First-principles data

We ran DFT (r2SCAN) on Sr$_{2}$AgIn$_{2}$ (Amm2) and found that its Re(ε) at 633 nm is -4.8 and its imaginary part of the dielectric function at 633 nm is 8.9.